Simulation summary

Task: estimate the r2SCAN on HSE06 geometries result for S on O's site next to interstitial H in monoclinic HfO2 [P21/c] (charge 0, spin 1/2, on the O site with 3 Hf at a mean 2.08 Å, about C1 symmetry, nucleus: S with 1 H at 1.84 Å and 3 Hf at 2.39 to 2.57 Å, part of the defect, 1.84 Å from the atom with the most spin) (remark: this charge is never the stable one).
Answer: quadrupole coupling constant (QCC) eQV_zz/h for sulfur-33 -19.4 MHz and Voronoi spin population of the atom 0.307 electrons